- elementary step Mo(NH<sub>2</sub>)(PF<sub>3</sub>)<sub>4</sub>* → Mo(NH)(PF<sub>3</sub>)<sub>4</sub>* + H* on β-Mo<sub>2</sub>N(001) (Mo/N termination): harmonic transition-state theory on RPBE//rev-vdW-DF2 log10 of the forward rate constant in s⁻¹ (200 °C) 2.1, log10 of the forward rate constant in s⁻¹ (300 °C) 4.1, log10 of the forward rate constant in s⁻¹ (400 °C) 5.5
- the reaction H2O* → OH* + H* on Ru(0001) precovered with 1.9 chd per nm², 1.59 nm² cell, chd: 1,3-cyclohexadiene: harmonic transition-state theory on r²SCAN+rVV10//rev-vdW-DF2 (remark: the same calculation in rev-vdW-DF2 missed its lab check on clean surfaces' barriers) log10 of the forward rate constant in s⁻¹ (200 °C) 7.8, log10 of the forward rate constant in s⁻¹ (300 °C) 8.7, log10 of the forward rate constant in s⁻¹ (400 °C) 9.3, log10 of the backward rate constant in s⁻¹ (300 °C, per site at unit coverages) 2.7
- reaction SiH2I2* → SiHI2* + H* on Si-terminated C54-TiSi2(111) precovered with 3.9 (Cp) per nm², surface cell area 1.82 nm²: harmonic transition-state theory on r²SCAN+rVV10//rev-vdW-DF2 (remark: the same calculation in rev-vdW-DF2 missed its lab check on clean surfaces' barriers; an adsorbed state may be short-lived; it may split as it lands; the layer has a lower arrangement that the search missed; the layer rearranges into a higher form than its reference, and a lower one may exist; only an estimate, as no saddle converged) log10 of the forward rate constant in s⁻¹ (200 °C) 0.3, log10 of the forward rate constant in s⁻¹ (300 °C) 2.4, log10 of the forward rate constant in s⁻¹ (400 °C) 3.8
- CH<sub>3</sub>C(CH)CH<sub>2</sub>* dissociating to CH<sub>3</sub>C(CH)CH* + H* on Al/Cu-terminated θ-CuAl<sub>2</sub>(101): harmonic transition-state theory on RPBE//rev-vdW-DF2 (remark: the surface itself rearranges) log10 of the forward rate constant in s⁻¹ (200 °C) 0.9, log10 of the forward rate constant in s⁻¹ (300 °C) 3.1, log10 of the forward rate constant in s⁻¹ (400 °C) 4.6, log10 of the backward rate constant in s⁻¹ (300 °C, per site at unit coverages) 4.5